Computed values

Calculations on polar orthorhombic (Pca21) ZrO2 with Be on 3.12% of the cation sites and compensating vacancies on 1.56% of the O sites ((111) film at 0% biaxial strain, one quasi-random Zr31BeO63 cell, uniform polarization reversal through the tetragonal structure) with PBEsol (remark: the same calculation in r2SCAN+rVV10 missed its lab check; real films switch at far lower fields) yield an intrinsic coercive field from the path's steepest slope (forward) of 6.9 MV/cm and an intrinsic coercive field from the path's steepest slope (backward) of 15.0 MV/cm.
Calculations on a Ga atom (with a share of the trapped electrons; neighbours O at 1.84 and 1.84 Å; H at 1.79 Å; nearest metal Ga at 2.31 Å; 1.44 Å from the defect) at an O vacancy holding one H (charge -1; as H on metal; the missing O was bonded to 2 Ga and 1 Zn; nearest metals Ga at 1.4 Å, Ga at 2.0 Å, Zn at 2.0 Å, Ga at 3.3 Å and Ga at 3.5 Å) in gallium zinc oxide (amorphous, 1 Ga per 1 Zn) with r2SCAN (remark: not checked against measurements; a learned potential made the glass; metals trap two of the electrons; includes a lasting rearrangement of the glass; without the cell's charged background, about 0.2 eV higher per unit of positive charge; with the core hole its sign may differ) yield an initial-state Ga 1s binding-energy shift (relative to its element's mean in the defect-free film) of -0.03 eV and an initial-state Ga 1s binding-energy shift (relative to the same atom without the defect) of 0.32 eV.
With r2SCAN-D4//ωB97X-D3(BJ), we obtain for the reactant complex of the gas-phase ligand exchange Ir(acac)(cod) + Al(CH3)3 → Ir(CH3)(cod) + Al(acac)(CH3)2 (singlet; acac: acetylacetonate, cod: 1,5-cyclooctadiene) (remark: not checked against measurements) an enthalpy at 298 K relative to the separated reactants of -58.4 kJ/mol.
With PBEsol, we obtain for HfO$_2$ (hafnium oxide) in Pca2$_1$ (polar orthorhombic structure, axes b < c < a, in tension along [001], other stresses relaxed) a true tensile stress (at 1% tensile strain) of 3.38 GPa, a true tensile stress (at 2.5% tensile strain) of 8.48 GPa, a true tensile stress (at 5% tensile strain) of 16.7 GPa, a true tensile stress (at 7.5% tensile strain) of 23.6 GPa, a true tensile stress (at 8.8% tensile strain) of 25.5 GPa and a true tensile stress (at 9.2% tensile strain) of 25.8 GPa.
Calculations on a B–Mg defect pair ($\mathrm{B_{C}}$–$\mathrm{Mg_{Si}}$) in 4H-silicon carbide in P6$_3$mc (on the hexagonal site of Si and the quasi-cubic site of C, net spin 1 μB at charge 0 and 0 μB at charge -1) with HSE06 (remark: one charge is never the lowest (negative U); from an extrapolated curve; such barriers missed their lab check, and real ones can be far lower) yield a classical capture barrier from the configuration-coordinate curves (hole capture at charge -1) of 0.19 eV.
With PBEsol, we obtain for the band of the antisymmetric deformation of CH3 bonded to N (the lower in wavenumber of 2 such; 2 modes per cell) at the reacting site before the step SiMe3* → SiMe2* + Me* (earlier: SiMe3(NMe2) dissociates at its bond to NMe2) on clean Ru(0001) (1.0 nm² cell) (remark: such values missed their lab check in r2SCAN+rVV10) a harmonic wavenumber (intensity-weighted mean) of 1284 cm-1.
With r2SCAN on r2SCAN+rVV10 geometries, we obtain for reacted atomic O (turned into HO2 (with OH from the slab, on Si)) on hydroxylated α-quartz SiO$_2$(10$\bar{1}$0) with 7.6 vicinal silanol groups per nm² (coverage 0.76 per nm²) (remark: other products may be lower) a shift of the vacuum level by the adsorbate (relative to the adsorbate-free surface) of 0.09 eV.
Calculations on the (111) surface plane of AuCu in P4/mmm (L10 structure, 15.6 Å slab, relaxed in the 1×1 cell, cut between atomic planes 2.23 Å apart, with Cu and Au outermost on both sides, for the Cu atom 0.12 Å below the outermost atom) with r2SCAN yield an outward displacement from the bulk site of -0.06 Å, a lateral displacement from the bulk site of 0.14 Å, a Bader charge of 0.31 e and a shortest Cu-Au distance of 2.673 Å.
Calculations on the gas-phase reaction HfPh(OMe)3 → Hf(OMe)3 + Ph with a collision-limit estimate on r2SCAN-D4//PBE0-D3(BJ) (remark: not checked against measurements) yield a log10 of an upper bound on the high-pressure rate constant in s⁻¹ (200 °C) of -17.5, a log10 of an upper bound on the high-pressure rate constant in s⁻¹ (300 °C) of -11.0 and a log10 of an upper bound on the high-pressure rate constant in s⁻¹ (400 °C) of -6.4.
Calculations on an O atom (neighbours Ga at 1.85 Å (which has 4 O), Zn at 2.10 Å (4 O), Zn at 2.11 Å (4 O), In at 2.48 Å (6 O); 1.64 Å from the defect) at an O vacancy (charge +2; the missing O was bonded to 1 In, 1 Ga and 2 Zn; nearest metals Zn at 1.9 Å, Zn at 2.2 Å, Ga at 2.4 Å, In at 2.6 Å and Zn at 3.1 Å) in amorphous 5:1:6 indium-gallium-zinc oxide with LAK with a full core hole on r2SCAN geometries (remark: such values missed their lab check; a learned potential made the glass) yield a shift of the onset of the O K-edge absorption (relative to the same atom without the defect) of -0.45 eV and a shift of the centroid of the O K-edge absorption (relative to the same atom without the defect) of -0.44 eV.
Calculations on the reaction Rh(acac)(cod)* + O* → Rh(cyclo[CCH2CH2CHCHCH2CH2CH])(acac)* + OH* on Rh(211) (acac: acetylacetonate, cod: 1,5-cyclooctadiene) with rev-vdW-DF2 yield a C-H distance in the transition state (breaking bond) of 1.56 Å, a magnitude of the transition state's imaginary frequency (rigid slab) of 1566 cm-1 and a net Bader charge on the adsorbate in the transition state of -1.03 e.
Calculations on Cd migration by the vacancy mechanism in PtAl2 in Fm-3m (on Al's site, paired with a vacancy of Al, rich limits set by the pure elements or spontaneous vacancies, ignoring other compounds) with r2SCAN (remark: this method missed its lab check; diffusion in real samples may be far faster) yield an activation energy of diffusion with equilibrium vacancies (Pt-rich) of 1.85 eV and an activation energy of diffusion with equilibrium vacancies (Al-rich) of 3.30 eV.
With B3LYP-D4/C-PCM, we obtain for the first intermediate of hydrolysis of the Si-O bond of the SiO$_2$ cluster model Si(OH)$_2$F-OSi(OH)$_3$ in water (6 further explicit waters, in pure water, associative path; at this point: adduct) a Si-O distance (bond to the leaving group) of 1.636 Å.
With RPBE//rev-vdW-DF2, we obtain for the reaction Al(CH3CH(CH2)CH3)2Cl* → Al(CH3CH(CH2)CH3)Cl* + CH3CH(CH2)CH3* on Al/Cu-terminated θ-CuAl2(101) an activation barrier from the adsorbed reactant of 0.55 eV and an energy of the transition state relative to the gas-phase reactant of 0.33 eV.
With r2SCAN, we obtain for a Mo-on-Ga substitution ($\mathrm{Mo_{Ga}}$) in CuAu-I ordered GaInAs$_2$ in P$\bar{4}$m2 (an ordered alloy, in its lowest form at each charge) (remark: not checked against measurements) a lowest principal value of the elastic dipole (positive if it expands the crystal) (charge +1, Fermi level at the valence band top) of -0.1 eV, a middle principal value of the elastic dipole (positive if it expands the crystal) (charge +1, Fermi level at the valence band top) of 2.9 eV and a highest principal value of the elastic dipole (positive if it expands the crystal) (charge +1, Fermi level at the valence band top) of 2.9 eV.
Calculations on the etch step NF3(g) → F (on 1 Si) + NF2 (on 1 Si) (NF3 breaking its N-F bond) on bare Si(111), with adatoms and rest atoms (2×2) (1.54 nm² cell) with transition-state theory on RPBE//r2SCAN+rVV10 (remark: not checked against measurements) yield a log10 of the rate of crossing the barrier in s⁻¹ (from the gas at 1 Torr, per free site, 25 °C) of -4.6, a log10 of the rate of crossing the barrier in s⁻¹ (from the gas at 1 Torr, per free site, 250 °C) of -1.5 and a log10 of the rate of crossing the barrier in s⁻¹ (from the gas at 1 Torr, per free site, 600 °C) of 0.4.
Calculations on an orthorhombic (Pca2_1) ZrO$_2$(111) ferroelectric capacitor with Ru(0001) electrodes at zero bias (6 cation planes thick, hcp Ru strained to fit the film, abrupt single-domain model, polarization counted from cubic fluorite, polarized from bottom to top, with one O vacancy just under cation plane 3 from the bottom (by its place in the cubic fluorite), on a site that is fourfold in the bulk, one per 46 Å², neutral cell, planes counted from the interface that the polarization points away from) with r2SCAN+rVV10 (remark: not checked against measurements) yield a mean cation Bader charge in cation plane 1 of 2.57 e, a mean cation Bader charge in cation plane 2 of 2.64 e, a mean cation Bader charge in cation plane 3 of 2.45 e, a mean cation Bader charge in cation plane 4 of 2.68 e, a mean cation Bader charge in cation plane 5 of 2.68 e and a mean cation Bader charge in cation plane 6 of 2.51 e.
Calculations on Zr in place of one Cu atom 1.8 Å below the Cu(100) surface with rev-vdW-DF2 yield a height of Zr above the clean surface's top atoms of -1.61 Å, a displacement of Zr from the lattice site of 0.15 Å, a distance from Zr to the nearest Cu of 2.60 Å, a Bader charge of Zr of 1.36 e and a largest displacement of a host atom of 0.25 Å.
Calculations on N_S at the perfect screw dislocation in ZnS (zinc sulfide) in F$\bar{4}$3m (Burgers vector 1/2⟨110⟩, line along ⟨110⟩, core structure: shuffle set, in the middle of a six-membered ring, one defect per 15.2 Å of line) with HSE06 on r2SCAN geometries (remark: the same calculation in r2SCAN missed its lab check in Si) yield a binding energy to the dislocation (positive if they attract, Fermi level 0.13 eV above the valence band) of 1.47 eV and a binding energy to the dislocation (positive if they attract, Fermi level 3.19 eV above the valence band) of 0.15 eV.
Calculations on a F–Ga defect pair ($\mathrm{F_{O}}$–$\mathrm{Ga_{Sn}}$) in tetragonal rutile tin dioxide (in its lowest form at each charge) with DD-r2SCAN (remark: not checked against measurements) yield a transition level above valence band (+1/0) of 1.01 eV, a pressure coefficient of the transition level's height above the valence band (+1/0) of -8 meV/GPa and a pressure coefficient of the transition level's depth below the conduction band (+1/0) of 62 meV/GPa.
With LC-ωPBE-D3(BJ)/SMD//B3LYP-D4, we obtain for HF-induced Ge-Ge bond breaking in Ge(GeH$_3$)(OH)F-GeH$_3$ (a germanium cluster model) in water (3 further explicit waters, etchant at 1 mol/L, associative path) (remark: this method missed its lab check; ωB97M-V's barriers for Ge and SiGe are far above those from measured etch rates) a Gibbs energy barrier at 25 °C (largest rise from the reactants or any minimum reached first) of 158.2 kJ/mol and a log10 of the Eyring rate per bond in s⁻¹ (25 °C, 1 mol/L of etchant) of -14.9.
With PBEsol ΔSCF on r2SCAN+rVV10 geometries, we obtain for a surface O atom (bonded to 3 Zn, and to Ga of the adsorbate; 1.6 Å below the adsorbate-free surface's top heavy atom) beside reacted GaMe3 (split into C2H6Ga (on F and O) and CH3 (on Zn)) on wurtzite ZnO(10$\bar{1}$0) fluorinated to 11.9 F/nm² (coverage 0.75 per nm²) (remark: its lab check passed, but had no case like this; the surface is metastable, as it has a lower form; other products may be lower) a core-level O 1s binding energy (from the vacuum level of the adsorbate-free surface, calibrated to one measured line) of 537.49 eV and a core-level O 1s binding-energy shift (relative to the substrate's own line) of 0.30 eV.
With r2SCAN molecular dynamics, we obtain for one impact of a neutral 50 eV Ar atom on rearranged form of amorphous Si3N4 with F and NH (incident at 55° from the normal, on a line that passes 0.90 Å from H 0.7 Å above the top and 0.89 Å from N at the top, slab at 0 K) (remark: not checked against measurements; one trajectory, not a mean; a learned potential made the glass) a scattering angle of the reflected Ar (from its incident direction) of 102 degrees.
With r2SCAN + one-dimensional multiphonon theory with HSE06 coupling, we obtain for a Cd-on-In substitution ($\mathrm{Cd_{In}}$) in bixbyite indium oxide (on the In site with 6 O neighbours at a mean 2.19 Å, net spin 1 μB at charge 0 and 0 μB at charge -1) (remark: the host also self-traps holes; from an extrapolated curve; near or past the s-wave limit, so it only shows fast capture; such values missed their lab check badly, and real capture can be far faster) a direct multiphonon capture cross-section at 300 K (hole capture at charge -1) of 9e-14 cm².
With BEEF-vdW on rev-vdW-DF2 geometries, we obtain for an ordered monolayer of the carboxylic acid C12H22O2 (R-COOH → RCOO* + ½ H2, R = undec-10-enyl) on clean Ir(111) (4.49 molecules per nm², 2 per cell) (remark: not checked against measurements) a work function of the uncoated surface of 5.72 eV.
Calculations on the band of the in-plane vibration of H bonded to three Mo (the lower in wavenumber of 2 such; one mode per cell) at the reacting site before the step OMe* + H* → MeOH (earlier: MeOH dissociates at a bond to H) on bare Mo(110) (1.1 nm² cell) with r2SCAN+rVV10 (remark: such values missed their lab check in r2SCAN+rVV10) yield a harmonic wavenumber of 802 cm-1 and a harmonic wavenumber with D in place of H of 568 cm-1.
With r2SCAN on HSE06 geometries, we obtain for a Ca–Ge defect pair ($\mathrm{Ca_{Al}}$–$\mathrm{Ge_{Al}}$) in w-aluminum nitride (charge -1, spin 1/2, about C1 symmetry, nucleus: Al with 4 N at 1.81 to 1.92 Å, 3.28 Å from the atom with the most spin) (remark: this charge is never the stable one; the isotropic part lacks core polarization) an isotropic ²⁷Al hyperfine coupling a of 16.2 MHz and an axial ²⁷Al hyperfine coupling b (A∥ = a + 2b) of 1.64 MHz.
With ωB97M-V/SMD//B3LYP-D4, we obtain for the first intermediate in the aqueous cleavage of the Si-Si bond of Si(OH)3-Si(SiH3)2GeH3 (a cluster model of SiGe) by HF2⁻ (3 further explicit waters, etchant at 1 mol/L, associative path; at this point: adduct) a Si-Si Wiberg bond order (bond to the leaving group) of 0.82, an intrinsic atomic orbital charge on the central Si of 1.61 e, an intrinsic atomic orbital charge on the leaving Si of -0.24 e and a Si-F Wiberg bond order (new bond) of 0.45.
Calculations on gaseous Y(MeCp)2 (name: bis(methylcyclopentadienyl)yttrium) with G0W0@ωB97X-D3(BJ)//ωB97X-D3(BJ) (remark: not checked against measurements) yield a binding energy of occupied level 13 (counted from the highest, with levels of like energy grouped) of 17.5 eV, a binding energy of occupied level 14 (counted from the highest, with levels of like energy grouped) of 17.9 eV, a binding energy of occupied level 15 (counted from the highest, with levels of like energy grouped) of 21.2 eV, a binding energy of occupied level 16 (counted from the highest, with levels of like energy grouped) of 22.2 eV, a binding energy of occupied level 17 (counted from the highest, with levels of like energy grouped) of 23.7 eV and a binding energy of occupied level 18 (counted from the highest, with levels of like energy grouped) of 26.5 eV.
Calculations on an In atom (bonded to 6 O; 3.38 Å from the defect) at interstitial H (charge -1; as H on metal; nearest metals Zn at 1.6 Å, Zn at 1.9 Å, In at 2.2 Å, Zn at 3.0 Å and In at 3.4 Å) in indium zinc oxide (amorphous, 1 In per 2 Zn) with HSE06 on r2SCAN geometries (remark: such values missed their lab check, which had only other elements; a learned potential made the glass; usually not the lowest form at this charge) yield a quadrupole coupling C_Q of ¹¹⁵In of -215 MHz.
With r2SCAN molecular dynamics, we obtain for the O PKA in InGaZnO$_4$ (IGZO) (layered, Ga/Zn-ordered structure, axes b < a < c, bonded to 1 Ga and 3 In, 182-atom cell at 0 K, kicked about 3° off [-100], 28° from pointing at a bonded neighbour, on a line that passes 1.1 Å from the In atom 2.0 Å ahead, one trajectory after a recoil of 22.6 eV) (remark: may be off, as a trajectory didn't conserve energy well; may depend on the k-points and the cell's size) a potential energy over the perfect crystal's (at 2.73 fs) of 1.30 eV, a potential energy over the perfect crystal's (at 4.09 fs) of 3.49 eV, a potential energy over the perfect crystal's (at 5.49 fs) of 7.03 eV, a potential energy over the perfect crystal's (at 8.55 fs) of 11.54 eV, a potential energy over the perfect crystal's (at 12.28 fs) of 7.07 eV and a potential energy over the perfect crystal's (at 18.81 fs) of 9.34 eV.
With r2SCAN, we obtain for Ni-site Ga in amorphous Ni$_{50}$Zr$_{50}$ (mean over sites) (remark: not checked against measurements; a learned potential made the glass; only 2 sites gave a value) a substitution energy (against bulk Ga and bulk Ni) of -0.07 eV.